Calculated properties

With r²SCAN, we obtain for Hf6InN (space group R-3, No. 148) an imaginary part of the interband dielectric function at 3 eV of 13 and an imaginary part of the interband dielectric function at 5 eV of 6.9.

With r²SCAN, we obtain for HfNi5Si (space group P4/mmm, No. 123) an imaginary part of the interband dielectric function at 0.5 eV of 15, an imaginary part of the interband dielectric function at 0.75 eV of 19, an imaginary part of the interband dielectric function at 1 eV of 27, an imaginary part of the interband dielectric function at 1.25 eV of 36, an imaginary part of the interband dielectric function at 1.5 eV of 42 and an imaginary part of the interband dielectric function at 2 eV of 34.

Calculations on La2PdAl4Ge2 (space group I4/mmm, No. 139) with r²SCAN yield an imaginary part of the interband dielectric function at 0.5 eV of 15, an imaginary part of the interband dielectric function at 0.75 eV of 17, an imaginary part of the interband dielectric function at 1 eV of 20, an imaginary part of the interband dielectric function at 1.25 eV of 23, an imaginary part of the interband dielectric function at 1.5 eV of 23 and an imaginary part of the interband dielectric function at 2 eV of 14.

Calculations on Sr3Pd8In (space group R3m, No. 160) with r²SCAN yield an imaginary part of the interband dielectric function at 3 eV of 9.9 and an imaginary part of the interband dielectric function at 5 eV of 6.5.

Calculations on TiMo15 (space group Cmmm, No. 65) with r²SCAN yield an imaginary part of the interband dielectric function at 0.5 eV of 46, an imaginary part of the interband dielectric function at 0.75 eV of 33, an imaginary part of the interband dielectric function at 1 eV of 31, an imaginary part of the interband dielectric function at 1.25 eV of 32, an imaginary part of the interband dielectric function at 1.5 eV of 31 and an imaginary part of the interband dielectric function at 2 eV of 30.

With r²SCAN, we obtain for La2Pt3InSn4 (space group P-4m2, No. 115) an imaginary part of the interband dielectric function at 0.5 eV of 46, an imaginary part of the interband dielectric function at 0.75 eV of 25, an imaginary part of the interband dielectric function at 1 eV of 18, an imaginary part of the interband dielectric function at 1.25 eV of 20, an imaginary part of the interband dielectric function at 1.5 eV of 19 and an imaginary part of the interband dielectric function at 2 eV of 18.

Calculations on LaFeCo2 (space group R-3m, No. 166) with r²SCAN yield an imaginary part of the interband dielectric function at 3 eV of 15 and an imaginary part of the interband dielectric function at 5 eV of 5.4.

With r²SCAN, we obtain for Au6GaGe (space group P-1, No. 2) an imaginary part of the interband dielectric function at 0.5 eV of 71, an imaginary part of the interband dielectric function at 0.75 eV of 59, an imaginary part of the interband dielectric function at 1 eV of 38, an imaginary part of the interband dielectric function at 1.25 eV of 31, an imaginary part of the interband dielectric function at 1.5 eV of 33 and an imaginary part of the interband dielectric function at 2 eV of 22.

Calculations on PuIn3 (space group Pm-3m) with r²SCAN yield an imaginary part of the interband dielectric function at 0.5 eV of 78, an imaginary part of the interband dielectric function at 0.75 eV of 70, an imaginary part of the interband dielectric function at 1 eV of 56, an imaginary part of the interband dielectric function at 1.25 eV of 50, an imaginary part of the interband dielectric function at 1.5 eV of 44 and an imaginary part of the interband dielectric function at 2 eV of 29.

With r²SCAN, we obtain for Sc3Sn4 (space group Cmcm, No. 63) an imaginary part of the interband dielectric function at 3 eV of 17 and an imaginary part of the interband dielectric function at 5 eV of 9.1.

With r²SCAN, we obtain for Mg2Rh3In (space group Cmmm, No. 65) an imaginary part of the interband dielectric function at 3 eV of 8.9 and an imaginary part of the interband dielectric function at 5 eV of 8.0.

With r²SCAN, we obtain for YCu2Zn2 (space group P4/nmm) an imaginary part of the interband dielectric function at 3 eV of 5.8 and an imaginary part of the interband dielectric function at 5 eV of 6.5.

Calculations on LaZrAl4 (space group F-43m, No. 216) with r²SCAN yield an imaginary part of the interband dielectric function at 3 eV of 19 and an imaginary part of the interband dielectric function at 5 eV of 9.4.

With r²SCAN, we obtain for CaPdZnGa2 (space group I-4m2) an imaginary part of the interband dielectric function at 0.5 eV of 67, an imaginary part of the interband dielectric function at 0.75 eV of 31, an imaginary part of the interband dielectric function at 1 eV of 25, an imaginary part of the interband dielectric function at 1.25 eV of 15, an imaginary part of the interband dielectric function at 1.5 eV of 13 and an imaginary part of the interband dielectric function at 2 eV of 10.

Calculations on L21 GdAu2In with r²SCAN yield an imaginary part of the interband dielectric function at 0.5 eV of 75, an imaginary part of the interband dielectric function at 0.75 eV of 53, an imaginary part of the interband dielectric function at 1 eV of 44, an imaginary part of the interband dielectric function at 1.25 eV of 37, an imaginary part of the interband dielectric function at 1.5 eV of 19 and an imaginary part of the interband dielectric function at 2 eV of 12.

With r²SCAN, we obtain for IrSn2 (space group Cmce, No. 64) an imaginary part of the interband dielectric function at 3 eV of 18 and an imaginary part of the interband dielectric function at 5 eV of 15.

Calculations on YPt2Cu (space group P4/mmm, No. 123) with r²SCAN yield an imaginary part of the interband dielectric function at 3 eV of 14 and an imaginary part of the interband dielectric function at 5 eV of 8.4.

Calculations on CaPd2Au10 (space group Fmmm, No. 69) with r²SCAN yield an imaginary part of the interband dielectric function at 0.5 eV of 47, an imaginary part of the interband dielectric function at 0.75 eV of 41, an imaginary part of the interband dielectric function at 1 eV of 44, an imaginary part of the interband dielectric function at 1.25 eV of 24, an imaginary part of the interband dielectric function at 1.5 eV of 18 and an imaginary part of the interband dielectric function at 2 eV of 14.

With r²SCAN, we obtain for Sc4Co (space group I41/amd, No. 141) an imaginary part of the interband dielectric function at 0.5 eV of 58, an imaginary part of the interband dielectric function at 0.75 eV of 36, an imaginary part of the interband dielectric function at 1 eV of 28, an imaginary part of the interband dielectric function at 1.25 eV of 27, an imaginary part of the interband dielectric function at 1.5 eV of 21 and an imaginary part of the interband dielectric function at 2 eV of 18.

With r²SCAN, we obtain for BiU3N4 (space group P4/mmm, No. 123) an imaginary part of the interband dielectric function at 3 eV of 12 and an imaginary part of the interband dielectric function at 5 eV of 7.4.

Calculations on UCoAl4 (space group P-62m) with r²SCAN yield an imaginary part of the interband dielectric function at 3 eV of 18 and an imaginary part of the interband dielectric function at 5 eV of 9.4.

Calculations on Au4InSn2Bi (space group I4/mmm) with r²SCAN yield an imaginary part of the interband dielectric function at 3 eV of 5.3 and an imaginary part of the interband dielectric function at 5 eV of 3.1.

With r2SCAN+rVV10, we obtain for ReOBr4 (space group I4/m, No. 87) an imaginary part of the interband dielectric function at 0.5 eV of 7.6, an imaginary part of the interband dielectric function at 0.75 eV of 4.2, an imaginary part of the interband dielectric function at 1 eV of 9.8, an imaginary part of the interband dielectric function at 1.25 eV of 12, an imaginary part of the interband dielectric function at 1.5 eV of 11 and an imaginary part of the interband dielectric function at 2 eV of 15.

Calculations on Zr3Ti2Ge3 (space group P63/mcm, No. 193) with r²SCAN yield an imaginary part of the interband dielectric function at 3 eV of 13 and an imaginary part of the interband dielectric function at 5 eV of 11.

Calculations on LaPt5Si2 (space group Immm) with r²SCAN yield an imaginary part of the interband dielectric function at 3 eV of 12 and an imaginary part of the interband dielectric function at 5 eV of 7.6.

With r²SCAN, we obtain for Sc2ZrIn3 (space group P4/mmm) an imaginary part of the interband dielectric function at 0.5 eV of 44, an imaginary part of the interband dielectric function at 0.75 eV of 33, an imaginary part of the interband dielectric function at 1 eV of 21, an imaginary part of the interband dielectric function at 1.25 eV of 17, an imaginary part of the interband dielectric function at 1.5 eV of 14 and an imaginary part of the interband dielectric function at 2 eV of 17.

Calculations on Mg2SbN (space group P63/mmc, No. 194) with r²SCAN yield an imaginary part of the interband dielectric function at 3 eV of 5.3 and an imaginary part of the interband dielectric function at 5 eV of 8.7.

With r²SCAN, we obtain for UB2 (uranium diboride) (space group P6/mmm, No. 191) an imaginary part of the interband dielectric function at 3 eV of 15 and an imaginary part of the interband dielectric function at 5 eV of 11.

With r²SCAN, we obtain for Ta5Mo4Pd (space group P4/mmm, No. 123) an imaginary part of the interband dielectric function at 0.5 eV of 101, an imaginary part of the interband dielectric function at 0.75 eV of 71, an imaginary part of the interband dielectric function at 1 eV of 50, an imaginary part of the interband dielectric function at 1.25 eV of 39, an imaginary part of the interband dielectric function at 1.5 eV of 33 and an imaginary part of the interband dielectric function at 2 eV of 25.

Calculations on Sr6Ag5 (space group Immm) with r²SCAN yield an imaginary part of the interband dielectric function at 3 eV of 5.2 and an imaginary part of the interband dielectric function at 5 eV of 2.9.

Calculations on Ag2AuGa8 (space group C2/m, No. 12) with r²SCAN yield an imaginary part of the interband dielectric function at 0.5 eV of 149, an imaginary part of the interband dielectric function at 0.75 eV of 92, an imaginary part of the interband dielectric function at 1 eV of 76, an imaginary part of the interband dielectric function at 1.25 eV of 55, an imaginary part of the interband dielectric function at 1.5 eV of 40 and an imaginary part of the interband dielectric function at 2 eV of 28.

With r²SCAN, we obtain for MoMnRh2 (space group I4/mmm) an imaginary part of the interband dielectric function at 0.5 eV of 58, an imaginary part of the interband dielectric function at 0.75 eV of 52, an imaginary part of the interband dielectric function at 1 eV of 54, an imaginary part of the interband dielectric function at 1.25 eV of 40, an imaginary part of the interband dielectric function at 1.5 eV of 39 and an imaginary part of the interband dielectric function at 2 eV of 42.